[ωB97X-D3(BJ)] post-reactive complex in the gas-phase reaction of PtF6 with N2H4 to give Pt(NH2NH)F5 and HF, triplet: length of the Pt–F bond that is cleaved in the reaction = 3.63 Å, MBO of the Pt–F bond that breaks in the reaction = 0.00, length of the H–N bond that is cleaved in the reaction = 2.74 Å, MBO of the H–N bond that breaks in the reaction = 0.00, Pt-N bond distance (bond that forms during the reaction) = 2.01 Å, bond order (Mayer) of the Pt–N bond formed on going from reactants to products = 0.71
[ωB97X-D3(BJ)] pre-reactive complex for the protonolysis reaction PtF6 + H2O2 → Pt(OOH)F5 + HF in the gas phase, triplet: length of the Pt–F bond that is cleaved in the reaction = 2.01 Å, MBO of the Pt–F bond that breaks in the reaction = 0.46, length of the H–O bond that is cleaved in the reaction = 1.16 Å, MBO of the H–O bond that breaks in the reaction = 0.60, Pt-O bond distance (bond that forms during the reaction) = 3.67 Å, bond order (Mayer) of the Pt–O bond formed on going from reactants to products = 0.00